An As substitutional on O in cubic strontium titanium oxide (Pm-3m, no. 221) was studied in DFT (r2SCAN), where its μ_As in the PAW sphere at defect charge state q = +6 equals 0.26 μ_B.